First-principles data

[AM05] monoclinic SnCSi3 (Cm) (remark: doubtful: it includes the strain energy of another functional's geometry): energy relative to the composition-weighted average of Sn2Si3 and C2Si3 in their Cm forms = 20.45 meV per atom